Simulation summary

Compound  Symmetry  Case  Theory  Remark  Result
C  Fd-3m  Pdᵢ center, at the global minimum of its migration energy profile  HSE06  the same calculation in r2SCAN missed its lab check  Ω_rel at q = 0 22.7 Å^3
Os₂Al₃  I4/mmm  Nᵢ center  r2SCAN  -  relaxation volume in a 245-site supercell 6.4 Å^3; d_min(defect–Al) 1.87 Å; Bader net charge of the nitrogen atom forming the defect -1.79 e
zinc-blende BN  -  Znᵢ center, at the global minimum of its migration energy profile  HSE06  a rival form or path lies close; not checked against measurements  relaxation volume at charge +2, Fermi level at the top of the valence band 15.6 Å^3; charge-state +2 relaxation volume, Fermi level pinned to the conduction band edge 16.7 Å^3
NiAl  Pm-3m  interstitial S, most stable site, S next to 4 Ni and 2 Al  r2SCAN  rough, from a coarse k-mesh  relaxation volume ΔV_rel 23.4 Å^3
θ-CuAl₂  -  Re_{Cu} center  RPBE  not checked against measurements  relaxation volume ΔV_rel 6.1 Å^3; dE_f/dε for biaxial strain in the (001) plane, tension positive -67 meV/%; formation energy change per unit tensile strain under [100] uniaxial stress -21 meV/%
diamond-cubic Ge  Fd-3m  N_{Ge} center, ground-state configuration in each charge state  DD-r2SCAN  -  Ω_rel at q = 0 -22.0 Å^3; rate of change of formation energy with (001) in-plane biaxial tensile strain at charge 0 132 meV/%; slope of defect formation energy vs. axial tensile strain, uniaxial stress in the [110] direction, q = 0 64 meV/%
Pd2Al3  P-3m1  interstitial C  r2SCAN  -  relaxation volume in a 180-site supercell 8.4 Å^3; d_min(defect–Al) 1.95 Å; Bader net charge of the carbon atom forming the defect -2.54 e
TiSi₂  Cmcm  Ge_{Si} center, Si site, Wyckoff 4c, nearest neighbor Si, dNN = 2.38 Å  r2SCAN  -  relaxation volume in a 216-site supercell 2.6 Å^3; d_min(defect–Si) 2.44 Å; Bader net charge of the germanium atom forming the defect -0.85 e
monoclinic ZrO₂  -  W_{Zr} center, ground-state configuration in each charge state  r2SCAN  not checked against measurements  relaxation volume at charge +2, Fermi level at the top of the valence band -6.6 Å^3; charge-state +2 relaxation volume, Fermi level pinned to the conduction band edge -6.3 Å^3; slope of defect formation energy vs. (001) biaxial tensile strain, charge state +2, Fermi level at VBM 155 meV/%; formation energy strain slope, uniaxial tension ∥ [100], q = +2, EF − E_VBM = 0 104 meV/%
beta-Ga₂O₃  -  (N_{O} + Li_{Ga}) complex, ground-state configuration in each charge state  DD-r2SCAN  not checked against measurements  relaxation volume at charge +2, Fermi level at the top of the valence band 3.8 Å^3; charge-state +2 relaxation volume, Fermi level pinned to the conduction band edge 18.2 Å^3
Ru₂Si  Pnma  Si_{Ru} center, multiplicity 4, point symmetry .m., most stable such form found  r2SCAN  -  relaxation volume in a 96-site supercell -0.3 Å^3; net atomic charge of antisite Si from Bader analysis 0.48 e
Si₂N₂O  Cmc2₁  (O_{N} + F_{O}) complex, ground-state configuration in each charge state  DD-r2SCAN  not checked against measurements  Ω_rel at q = 0 -3.1 Å^3; rate of change of formation energy with (001) in-plane biaxial tensile strain at charge 0 92 meV/%; slope of defect formation energy vs. axial tensile strain, uniaxial stress in the [100] direction, q = 0 124 meV/%
alpha-Al2O3  R-3c  Be on Al's site, in its lowest form at each charge  r2SCAN  not checked against measurements  Ω_rel at q = 0 0.1 Å^3
wurtzite GaN  -  (Va_{N} + F_{N}) complex, at the global minimum of its migration energy profile  HSE06  the pair may not be bound; a rival form or path lies close; not checked against measurements  relaxation volume at charge +3, Fermi level at the top of the valence band 7.6 Å^3; charge-state +3 relaxation volume, Fermi level pinned to the conduction band edge 25.9 Å^3
zinc-blende Si₀.₅Ge₀.₅  -  Sb_{Si} center, ordered alloy, ground-state structure in each charge state  DD-r2SCAN  not checked against measurements  relaxation volume at charge +1, Fermi level at the top of the valence band 13.6 Å^3; charge-state +1 relaxation volume, Fermi level pinned to the conduction band edge 11.0 Å^3; slope of defect formation energy vs. (001) biaxial tensile strain, charge state +1, Fermi level at VBM -96 meV/%; formation energy strain slope, uniaxial tension ∥ [110], q = +1, EF − E_VBM = 0 -46 meV/%
WC-type TaN  -  (Va_{Ta} + Mn_{Ta}) complex, at the global minimum of its migration energy profile  PBEsol  not checked against measurements  relaxation volume ΔV_rel -6.0 Å^3; on-site magnetic moment of the solute 3.0 μB; defect-induced magnetic moment change ΔM 3.2 μB
B2 RuAl  Pm-3m  Si on Ru's site  r2SCAN  not checked against measurements  relaxation volume ΔV_rel 1.2 Å^3; dE_f/dε for biaxial strain in the (001) plane, tension positive -18 meV/%; formation energy change per unit tensile strain under [100] uniaxial stress -6 meV/%
monoclinic HfO₂  P2₁/c  (Fᵢ + Ti_{Hf}) complex, ground-state configuration in each charge state  HSE06  the pair may not be bound; not checked against measurements  relaxation volume at charge -3, Fermi level at the top of the valence band 6.4 Å^3; charge-state -3 relaxation volume, Fermi level pinned to the conduction band edge 6.2 Å^3
Ta₂AlC  P6₃/mmc  one H atom captured by the Al monovacancy, H coordinated by 3 Ta  r2SCAN  rough, from a coarse k-mesh  relaxation volume ΔV_rel -1.8 Å^3
CoSi₂  Fm-3m  Mn_{Co} center  r2SCAN  -  relaxation volume in a 192-site supercell 4.8 Å^3; d_min(defect–Si) 2.36 Å; Bader net charge of the manganese atom forming the defect -0.26 e; Mn defect site moment along the supercell's total magnetic moment 1.84 μB
beta-Si₃N₄  -  Oᵢ center, ground-state configuration in each charge state  r2SCAN  not checked against measurements  relaxation volume at charge +1, Fermi level at the top of the valence band 10.3 Å^3; charge-state +1 relaxation volume, Fermi level pinned to the conduction band edge 12.6 Å^3
zinc-blende InP  -  (Va_{In} + Sn_{In}) complex, at the global minimum of its migration energy profile  PBEsol  the same calculation in r2SCAN missed its lab check  relaxation volume at charge -2, Fermi level at the top of the valence band -28.1 Å^3; charge-state -2 relaxation volume, Fermi level pinned to the conduction band edge -53.8 Å^3
3C-SiC  F-43m  Ga on Si's site, in its lowest form at each charge  HSE06  not checked against measurements  Ω_rel at q = 0 4.5 Å^3; rate of change of formation energy with (001) in-plane biaxial tensile strain at charge 0 -87 meV/%; lowest slope of formation energy vs. tensile strain among defect orientations, uniaxial stress along [110], charge 0 -67 meV/%; rate of change of the formation energy with uniaxial-stress tensile strain along [110], q = 0, highest value over orientations -25 meV/%
zinc-blende ZnS  F-43m  vacancy of S next to interstitial H, in its lowest form at each charge  r2SCAN  the pair may not be bound; not checked against measurements  relaxation volume at charge +3, Fermi level at the top of the valence band 36.9 Å^3; charge-state +3 relaxation volume, Fermi level pinned to the conduction band edge 65.0 Å^3; min. slope of formation energy vs. (001) biaxial tensile strain across orientational variants of the defect, q = +3, EF = VBM -154 meV/%; maximum dE_f/dε over defect orientations for biaxial tensile strain in the (001) plane, q = +3, EF at the VBM -130 meV/%; strain derivative of the defect formation energy for uniaxial stress along [110] (tensile strain positive), charge state +3, EF at the VBM, minimum over defect orientations -83 meV/%; formation energy change per unit tensile strain under [110] uniaxial stress, highest value over orientations, q = +3, EF at the valence band maximum -60 meV/%